Crystal & Symmetry & Case & Functional & Result \\
\hline
Ba₂Pd₂Al & Fdd2 & - & PET-OMat-S (machine-learned potential) & enthalpy of formation -0.57 eV atom⁻¹ \\
Ag₂CdGeSe₃Te & Cm & - & M06-2X & calculated direct band gap 3.233 eV \\
La₂N₃ & P3̄m1 & - & PET-OMat-S (machine-learned potential) & min. optical phonon freq. at Γ (imag. as negative) 89.50 cm^-1 \\
ordered Sn₀.₂₅Si₀.₇₅Se₂ & C2 & - & PBE0 & calculated direct band gap 3.400 eV \\
HfFe₂Al & Fm3̄m & -1% uniaxial deformation along [110] & DFT-r2SCAN & magnetic moment per atom 0.89 μ_B/atom \\
GeW₄Se₁₀ & P3̄m1 & - & r²SCAN+rVV10 & calculated band gap Eg 0.00 eV \\
FeRh₂Te₄ & P1̄ & - & DFT-r2SCAN & V/N 22.6 Å³/atom \\
ordered Sn₂PbS₀.₅Te₂.₅ & P3m1 & - & DFT-PBEsol & V/N 30.5 Å³/atom \\
MnRh₂S₄ & Fd3̄m & - & AM05 & calculated direct band gap 0.569 eV \\
Ti₄Mn₃Fe & I4/mmm & I4/mmm-ordered, unlike-pair fraction 50% & MACE-MPA-0 (machine-learned potential) & enthalpy of formation -0.34 eV atom⁻¹ \\
TiSe5 & Cmcm & +2.4% biaxial strain in the (010) plane, other dimensions held & PBEsol+U & calculated band gap Eg 0.00 eV \\
Mo2Au & I4/mmm & at 20 GPa & DFT-HSE06 & calculated band gap Eg 0.00 eV \\